Computed values

ωB97X-D3(BJ) predicts that the gas-phase silylation reaction NbCl₅ + Si₂Cl₆ → Nb(SiCl₃)Cl₄ + SiCl₄ has a reaction entropy at 298 K and 1 bar of -3.1 J/(mol K) and a zero-point contribution to the reaction enthalpy of 0.7 kJ/mol.
ωB97X-D3(BJ) predicts that gas-phase ligand exchange between SiH₃N(CH₃)₂ and In(CH₃)₃ to give SiH₂(CH₃)(N(CH₃)₂) and InH(CH₃)₂ has a reaction entropy at 298 K and 1 bar of -16.1 J/(mol K) and a zero-point contribution to the reaction enthalpy of -0.6 kJ/mol.
ωB97X-D3(BJ) predicts that the gas-phase protolysis WOF4 + CH3SH → WO(CH3S)F3 + HF has a reaction entropy at 298 K and 1 bar of -9.4 J/(mol K) and a zero-point contribution to the reaction enthalpy of 0.3 kJ/mol.
ωB97X-D3(BJ) predicts that the gas-phase reaction between IrH(CO)₄ and atomic O yielding Ir(CO)₄ and OH by abstraction has a reaction entropy at 298 K and 1 bar of 22.0 J/(mol K) and a zero-point contribution to the reaction enthalpy of -0.7 kJ/mol.
ωB97X-D3(BJ) predicts that the gas-phase protolysis IrF6 + (CH3)2NNH2 → Ir(CH3N(CH3)NH)F5 + HF (remark: spin-contaminated) has a reaction entropy at 298 K and 1 bar of 3.4 J/(mol K) and a zero-point contribution to the reaction enthalpy of -8.2 kJ/mol.
ωB97X-D3(BJ) predicts that the ligand-exchange pathway from MoI₄ + BCl₃ to MoClI₃ + BCl₂I in the gas phase has a reaction entropy at 298 K and 1 bar of 27.7 J/(mol K) and a zero-point contribution to the reaction enthalpy of -0.9 kJ/mol.
ωB97X-D3(BJ) predicts that the gas-phase reaction between Ta(CH₃)₃Cl₂ and atomic Cl yielding Ta(CH₂)(CH₃)₂Cl₂ and HCl by abstraction has a reaction entropy at 298 K and 1 bar of 38.4 J/(mol K) and a zero-point contribution to the reaction enthalpy of -16.7 kJ/mol.
ωB97X-D3(BJ) gives the ligand-exchange pathway from ReCl₅ + SiH(CH₃)₃ to ReHCl₄ + SiCl(CH₃)₃ in the gas phase a reaction entropy at 298 K and 1 bar of 17.5 J/(mol K) and a zero-point contribution to the reaction enthalpy of 0.0 kJ/mol.
ωB97X-D3(BJ) gives the gas-phase protolysis SiH(CH3)3 + CH3C(O)OH → SiH(CH3)2(OC(CH3)(O)) + CH4 a reaction entropy at 298 K and 1 bar of -24.6 J/(mol K) and a zero-point contribution to the reaction enthalpy of -3.2 kJ/mol.
ωB97X-D3(BJ) gives the gas-phase silylation Co(acac)2 + SiH₂Cl₂ = Co(SiHCl₂)(acac) + Hacac (Hacac: acetylacetone (enol), acac: acetylacetonate) a reaction entropy at 298 K and 1 bar of 42.2 J/(mol K) and a zero-point contribution to the reaction enthalpy of 5.8 kJ/mol.
ωB97X-D3(BJ) gives the gas-phase reaction between Sn(CH₃)₄ and atomic F yielding Sn(CH₂)(CH₃)₃ and HF by abstraction a reaction entropy at 298 K and 1 bar of 49.5 J/(mol K) and a zero-point contribution to the reaction enthalpy of -12.0 kJ/mol.
ωB97X-D3(BJ) gives the gas-phase silylation RhCl(PF3)2 + SiH2Cl2 → Rh(SiHCl2)(PF3)2 + HCl (remark: an atom bridges the metal and another atom in the product) a reaction entropy at 298 K and 1 bar of -19.6 J/(mol K) and a zero-point contribution to the reaction enthalpy of -7.1 kJ/mol.